Computed values

crystal; space group; system; functional; remark; formation energy with Fermi level at valence band top (charge 0) [eV]; formation energy with Fermi level at valence band top (charge -1) [eV]
SrAgAsO4; Cmcm, No. 63; Si_As defect, in equilibrium with the phases into which the crystal would decompose; r2SCAN with HSE06 band edges; further charges may be stable; 1.57; 2.74